First-principles data

compound	symmetry	case	method	result
AlGa2PAs2	Imm2	+1.2% uniaxial strain along [001]	HSE06@PBE	computed VBM–CBM gap 1.8 eV
SnMgTe2	P4/mmm	-	MACE-MPA-0 (machine-learned potential)	bulk modulus B_0 37 GPa
Ti3HfSi2Ge2	Pm	+2% uniaxial strain along [100]	PBE	cell volume per atom 16 Å³/atom
Ni3Pd3GeSi2	P-6	at 8 GPa	SevenNet-l3i5 (machine-learned potential)	cell volume per atom 13 Å³/atom